Task: estimate the DFT-r2SCAN result for Co substituting for Al at the coincidence interface of RuAl(110) with Ta-terminated WC-type TaN(0001) (most stable site, one solute atom per 1.51 nm², matched at 6:10 surface cells, rotated by 24.7°, TaN strained by 1.6% and -0.5%) (remark: an idealized interface, with no sites tried inside the TaN).
Answer: d_min(Co-Ru) at the Co solute 2.54 Å, d_min(Co-Ta) at the Co solute 2.61 Å, d_min(Co-Al) at the Co solute 2.80 Å, Bader partial charge of the Co impurity atom -0.02 e, local magnetic moment of the Co solute from Hirshfeld analysis 1.60 μB and volume of the Voronoi polyhedron around the Co solute 14.2 Å³